DFT results

Calculations on perovskite-phase NaTaO₃ (monodomain Pnma phase, (001) film biaxially strained by -2%, pseudocubic setting with a ≤ b, fixed-strain response at 0 K) with r2SCAN+rVV10 with its own Born charges and ε∞ (remark: this method missed its lab check; a very soft mode makes the permittivity uncertain normal to the film; functionals disagree over twofold along one direction; the soft mode is very sensitive to the pseudopotentials) yield a static dielectric tensor component ε_aa of 59.8, a static ε_r along b of 59.8 and a c-axis static dielectric constant of 520.

Calculations on perovskite-phase CaSnO₃ (space group Pnma, unstressed, pseudo-cubic axes ordered a ≤ b ≤ c, fixed-strain monodomain response at 0 K) with PBEsol yield a static dielectric tensor component ε_aa of 25.3, a static ε_r along b of 15.2 and a c-axis static dielectric constant of 15.2.

Calculations on perovskite-phase CaZrO₃ (space group Pnma, unstressed, pseudo-cubic axes ordered a ≤ b ≤ c, fixed-strain monodomain response at 0 K) with r2SCAN+rVV10 with its own Born charges and ε∞ yield a static dielectric tensor component ε_aa of 48.9, a static ε_r along b of 28.0 and a c-axis static dielectric constant of 28.0.

With r2SCAN+rVV10 with PBEsol's Born charges and ε∞, we obtain for anatase TiO2 (stress-free, space group I41/amd, the ideal anatase cell's axes a ≤ b, single domain at 0 K and fixed strain) (remark: this method missed its lab check) a static dielectric tensor component ε_aa of 57.7, a static ε_r along b of 57.7 and a c-axis static dielectric constant of 27.7.

Calculations on GeO₂ with a rutile-type crystal structure (stress-free, space group P42/mnm, the ideal rutile cell's axes a ≤ b, single domain at 0 K and fixed strain) with LDA (remark: the same calculation in r2SCAN+rVV10 missed its lab check) yield a static dielectric tensor component ε_aa of 14.3, a static ε_r along b of 14.3 and a c-axis static dielectric constant of 10.7.

With r2SCAN+rVV10 with PBEsol's Born charges and ε∞, we obtain for perovskite-phase NaNbO₃ (stress-free, space group Cc, pseudocubic axes a ≤ b ≤ c, single domain at 0 K and fixed strain) (remark: this method missed its lab check; functionals give different space groups; the cell is polar, so this may be a frozen ferroelectric's response) a static dielectric tensor component ε_aa of 42.6, a static ε_r along b of 41.6 and a c-axis static dielectric constant of 41.6.

With PBEsol, we obtain for the Ruddlesden-Popper form of Ba₃Ti₂O₇ (stress-free, space group Fmm2, the ideal Ruddlesden-Popper cell's axes a ≤ b, single domain at 0 K and fixed strain) (remark: the same calculation in r2SCAN+rVV10 missed its lab check; functionals disagree over twofold along one direction; functionals disagree on how polar it is; the cell is polar, so this may be a frozen ferroelectric's response) a static dielectric tensor component ε_aa of 70.6, a static ε_r along b of 70.6 and a c-axis static dielectric constant of 28.7.

Calculations on perovskite-phase LaGaO₃ (space group Pnma, unstressed, pseudo-cubic axes ordered a ≤ b ≤ c, fixed-strain monodomain response at 0 K) with PBEsol yield a static dielectric tensor component ε_aa of 25.8, a static ε_r along b of 27.7 and a c-axis static dielectric constant of 27.7.

Calculations on perovskite LaAlO3 (stress-free, space group Imma, pseudocubic axes a ≤ b ≤ c, single domain at 0 K and fixed strain) with LDA yield a static dielectric tensor component ε_aa of 25.0, a static ε_r along b of 25.5 and a c-axis static dielectric constant of 25.5.

Calculations on rutile TiO₂ with 2 Al_Ti and 1 V_O per 8-f.u. cell (most energetically favorable configuration examined, (110) film with +2% biaxial misfit strain, symmetry Cm, ideal rutile parent-cell axes a ≤ b, constant-strain monodomain response at 0 K) with r2SCAN+rVV10 with its own Born charges and ε∞ (remark: this method missed its lab check; the cell is polar, so this may be a frozen ferroelectric's response; undoped rutile TiO2 comes out much too soft) yield a static dielectric tensor component ε_aa of 42.2, a static ε_r along b of 42.2 and a c-axis static dielectric constant of 74.5.

Calculations on the Ruddlesden-Popper form of Ba₄Sn₃O₁₀ (stress-free, space group I4/mmm, the ideal Ruddlesden-Popper cell's axes a ≤ b, single domain at 0 K and fixed strain) with PBEsol yield a static dielectric tensor component ε_aa of 22.2, a static ε_r along b of 22.2 and a c-axis static dielectric constant of 17.0.

With r2SCAN+rVV10 with its own Born charges and ε∞, we obtain for anatase-phase TiO₂ in which 1 Ga and 1 P replace Ti atoms in a cell of 8 formula units (lowest-energy configuration found, relaxed to zero stress, space group P1, parent anatase axes with a ≤ b, single domain at 0 K and constant strain) (remark: this method missed its lab check) a static dielectric tensor component ε_aa of 35.5, a static ε_r along b of 33.7 and a c-axis static dielectric constant of 15.4.